DFT results

Compound & Space group & experiment & Method & Result \\
\hline
Sr3IrSn3 & C2/m & - & DFT-r2SCAN & DOS at E$_F$ 0.53 per eV per atom \\
InMoSbO$_6$ & P4$_2$nm & - & DFT-r2SCAN & unsigned on-site spin magnetic moment (Mo, w/ SOC) 1.06 Bohr magnetons \\
Cs$_2$NaTaSe$_4$ & Fddd & - & r2SCAN+rVV10 & E$_{form}$ -1.30 eV atom⁻¹ \\
TmNiO3 & P21/c & - & r2SCAN+U & m* of holes at 15° from the normal to (001) 0.44 mₑ; effective mass of holes in the b direction 1.1 mₑ; hole effective mass m$_h$* at 15° from [100] 1.7 mₑ \\
Ba3TlBr & P21/m & - & r2SCAN+rVV10 & inverse volume compressibility 14.8 GPa \\
Rb2NaCoH6 & Fm-3m & - & DFT-r2SCAN & mean Bader basin volume V$_{Bader}$ of Rb 25.3 Å^3; mean Bader basin volume V$_{Bader}$ of Na 10.7 Å^3; mean Bader basin volume V$_{Bader}$ of Co 11.6 Å^3; mean Bader basin volume V$_{Bader}$ of H 10.2 Å^3 \\
Y$_4$GeO$_8$ & Pnma & - & DFT-r2SCAN & inverse volume compressibility 127 GPa \\
Cd$_2$BeO$_3$ & Cmc2$_1$ & - & r2SCAN shifted to the HSE06 gap & index of refraction for a-polarized light (589 nm) 2.17; b-axis refractive index at 589 nm 2.16; index of refraction along c at a wavelength of 589 nm 2.14 \\
KPbMnCl$_6$ & C2/c & - & r2SCAN+U+rVV10 & VBM-referenced center of mass of the occupied Mn 3d partial DOS -3.78 eV; electron occupation of the 3p subshell per chlorine atom 5.5; VBM-referenced center of mass of the occupied Cl 3p partial DOS -1.91 eV \\
Sr$_2$CuNiN$_2$ & Pmmm & - & DFT-r2SCAN & nearest-neighbour Ni–N distance 1.79 Å; nearest-neighbour Cu–N distance 1.87 Å; nearest-neighbour Sr–N distance 2.60 Å \\
Mg$_4$NiBi$_2$ & I4/mcm & - & DFT-r2SCAN & shortest Ni–Ni distance 2.54 Å; nearest-neighbour Mg–Ni distance 2.65 Å; nearest-neighbour Mg–Bi distance 3.08 Å \\
CaBi$_2$ & Cmcm & - & r2SCAN+rVV10 & λ at the reflectance dip 500 nm; minimum reflectance of the dip 52 % \\
magnesium telluride (MgTe) & R$\bar{3}$m & MgTe (phase not stated): band gap 3.5 eV (approximate value) & DFT-r2SCAN & r2SCAN band gap without spin-orbit coupling 3.02 eV \\
Sc$_5$Pd$_6$Ag & Immm & - & DFT-r2SCAN & zz component of the Ag electric-field-gradient tensor in its principal axis system -1.76 ×10²¹ V/m²; asymmetry parameter of the electric field gradient at Ag 0.67 \\
AgMg$_2$N & Cmcm & - & DFT-r2SCAN & CIELAB lightness 79; a* 2; b* 9; chroma in the CIE L*a*b* colour space 9 \\
YZnAl & Ima2 & - & DFT-r2SCAN & ħω_p 3.47 eV; Fermi velocity v$_F$ (rms) 4.63 ×10⁵ m/s; figure of merit ρ$_{0λ}$ 19.9 ×10⁻¹⁶ Ω m²; lowest Drude plasma frequency 3.17 eV; Drude plasma energy (maximum over directions) 3.84 eV; product of bulk resistivity and mean free path (ρ$_{0λ}$) along the optimal axis 16.9 ×10⁻¹⁶ Ω m² \\